Task: estimate the ωB97M-V/SMD//B3LYP-D4 with no outer waters result for the aqueous [As(C₂H₄NO₂)₂(OH)] complex (seesaw, singlet, ligand bound by 2 amine N and 1 carboxyl O; ligand, in any protonation state: glycinate).
Answer: Wiberg bond order from As to the ligand's carboxyl O 0.61, Wiberg bond order from As to the ligand's amine N 0.43 and Wiberg bond order from As to hydroxide 0.90